First-principles data

crystal	theory	remark	electron barrier from the lower sheet into the upper [eV]
In2Se3-oct/ZrSe₃ heterobilayer	r2SCAN+rVV10 with HSE06 band edges	unreliable, as it has next to no gap	-0.559
HfSeS/WTeSe heterobilayer	r2SCAN+rVV10 with HSE06 band edges	-	-0.794
WSi₂N₄/CdPSe₃ heterobilayer	r2SCAN+rVV10 with HSE06 band edges	-	0.879
HfNBr/In2Se3-tet heterobilayer	r2SCAN+rVV10 with HSE06 band edges	-	-0.040
Mo0.5W0.5Se2 on SnS2	r2SCAN+rVV10 with HSE06 band edges	-	1.209
Mo₀.₇₅W₀.₂₅Se₂/MoTe₂ heterobilayer	r2SCAN+rVV10 with HSE06 band edges	-	-0.028
MoTeSe/MoSSe heterobilayer	r2SCAN+rVV10 with HSE06 band edges	-	-0.510
In2Se3-oct/GeS heterobilayer	r2SCAN+rVV10 with HSE06 band edges	unreliable, as it has next to no gap	-2.019
PtSeTe on HfS2	r2SCAN+rVV10 with HSE06 band edges	unreliable, as it has next to no gap	1.012
GeS/GaSe heterobilayer	r2SCAN+rVV10 with HSE06 band edges	-	0.278
In2Se3-oct/HfNCl heterobilayer	r2SCAN+rVV10 with HSE06 band edges	-	-1.292
MoSe₂/HfNBr heterobilayer	r2SCAN+rVV10 with HSE06 band edges	-	0.205
HfSe2 on PtS2	r2SCAN+rVV10 with HSE06 band edges	-	-0.487
In2Se3-up on BiI3	r2SCAN+rVV10 with HSE06 band edges	-	-0.711
WSeTe/PtSeTe heterobilayer	r2SCAN+rVV10 with HSE06 band edges	-	0.432
WSeS/MoS₂ heterobilayer	r2SCAN+rVV10 with HSE06 band edges	-	0.160
MoS2 on GaS	r2SCAN+rVV10 with HSE06 band edges	-	-0.645
MgAl₂Se₄/GaS heterobilayer	r2SCAN+rVV10 with HSE06 band edges	-	0.262
MoSe2 on SiH	r2SCAN+rVV10 with HSE06 band edges	-	-1.171
GaSe/MoSi₂N₄ heterobilayer	r2SCAN+rVV10 with HSE06 band edges	-	0.253
SbI₃/SnS heterobilayer	r2SCAN+rVV10 with HSE06 band edges	-	-1.023
BiOI/PtSe₂ heterobilayer	r2SCAN+rVV10 with HSE06 band edges	-	-0.707
arsenene/Sb₂Te₃ heterobilayer	r2SCAN+rVV10 with HSE06 band edges	-	0.936
InSe/PdSe₂ heterobilayer	r2SCAN+rVV10 with HSE06 band edges	-	-0.385